First-principles data

ferroelectric orthorhombic hafnium oxide, N_O-N_O complex, charge +1, spin 1/2, on the O site with 3 Hf at a mean 2.10 Å and the O site with 3 Hf at a mean 2.10 Å, about C1 symmetry, nucleus: O with 4 Hf at 2.14 to 2.25 Å, 3.0 Å from the atom with the most spin by HSE (remark: the electron may be partly the host's own) -> ¹⁷O isotropic hyperfine coupling constant -4.11 MHz, uniaxial hyperfine constant b of the oxygen-17 nucleus (A∥ = a + 2b) -1.25 MHz, ¹⁷O NQCC -1.19 MHz, quadrupolar asymmetry parameter ηQ 0.45, Voronoi atomic spin population ρ 0.008 electrons, site-projected net spin of s character (PAW sphere) 0.001 electrons
alpha-alumina, Re_Al, charge +2, spin 1, about C1 symmetry, nucleus: O with 1 Re at 1.90 Å and 3 Al at 1.90 to 2.11 Å, 1.9 Å from the atom with the most spin by PBEsol on HSE06 geometries -> ¹⁷O isotropic hyperfine coupling constant 0.51 MHz, uniaxial hyperfine constant b of the oxygen-17 nucleus (A∥ = a + 2b) -6.20 MHz, Voronoi atomic spin population ρ 0.105 electrons
cubic Y2O3 (space group Ia-3), N on O's site next to N on O's site, charge +3, spin 1/2, about C1 symmetry, nucleus: O with 4 Y at 2.15 to 2.39 Å, 4.01 Å from the atom with the most spin by r²SCAN on HSE06 geometries (remark: in a test radical the isotropic part was over 25% off the all-electron value) -> ¹⁷O isotropic hyperfine coupling constant -1.61 MHz, uniaxial hyperfine constant b of the oxygen-17 nucleus (A∥ = a + 2b) -1.66 MHz
beta-gallium oxide (space group #12), Hf_Ga-v_Ga complex, charge -1, spin 1/2, on the Ga site with 4 O at a mean 1.84 Å and the Ga site with 4 O at a mean 1.84 Å, about Cs symmetry, nucleus: O with 3 Ga at 1.86 to 2.04 Å, 2.73 Å from the atom with the most spin, mean of 2 alike by r²SCAN on HSE06 geometries (remark: this charge is never the stable one; in a test radical the isotropic part was over 25% off the all-electron value) -> ¹⁷O isotropic hyperfine coupling constant -4.54 MHz, uniaxial hyperfine constant b of the oxygen-17 nucleus (A∥ = a + 2b) -6.52 MHz
ordered Hf₀.₅Zr₀.₅O₂ (space group #7), Cr_Hf, polar orthorhombic phase, Hf and Zr in alternate (001) planes, charge -1, spin 3/2, about C1 symmetry, nucleus: O with 1 Cr at 1.94 Å and 2 Zr at 2.02 to 2.17 Å, 1.94 Å from the atom with the most spin by HSE -> ¹⁷O isotropic hyperfine coupling constant 2.25 MHz, uniaxial hyperfine constant b of the oxygen-17 nucleus (A∥ = a + 2b) 1.98 MHz, ¹⁷O NQCC -2.66 MHz, quadrupolar asymmetry parameter ηQ 0.73, Voronoi atomic spin population ρ 0.016 electrons, site-projected net spin of s character (PAW sphere) -0.001 electrons
MgO (magnesium oxide), F_O-Sc_Mg complex, charge +1, spin 1/2, about C2v symmetry, nucleus: O with 5 Mg at 2.04 to 2.12 Å and 1 Sc at 2.16 Å, 2.16 Å from the atom with the most spin by PBEsol on HSE06 geometries -> ¹⁷O isotropic hyperfine coupling constant -13.6 MHz, uniaxial hyperfine constant b of the oxygen-17 nucleus (A∥ = a + 2b) -3.20 MHz, ¹⁷O NQCC -0.40 MHz, Voronoi atomic spin population ρ 0.029 electrons
monoclinic zirconia, Co_Zr, charge +1, spin 2, about C1 symmetry, nucleus: O with 1 Co at 1.73 Å and 2 Zr at 2.25 to 2.26 Å, 1.73 Å from the atom with the most spin by DD-PBE0 on HSE06 geometries (remark: a lower, rearranged state exists; the ground state is unsure) -> ¹⁷O isotropic hyperfine coupling constant -10.8 MHz, uniaxial hyperfine constant b of the oxygen-17 nucleus (A∥ = a + 2b) -8.35 MHz, ¹⁷O NQCC -3.86 MHz, Voronoi atomic spin population ρ 0.356 electrons
zircon-type ZrSiO₄, v_O-v_O complex, charge -1, spin 1/2, about C2 symmetry, nucleus: O with 1 Si at 1.64 Å and 2 Zr at 2.12 to 2.23 Å, 2.23 Å from the atom with the most spin, mean of 2 alike by PBEsol on HSE06 geometries (remark: this charge is never the stable one) -> ¹⁷O isotropic hyperfine coupling constant 0.83 MHz, uniaxial hyperfine constant b of the oxygen-17 nucleus (A∥ = a + 2b) -1.58 MHz, ¹⁷O NQCC -2.90 MHz, Voronoi atomic spin population ρ 0.025 electrons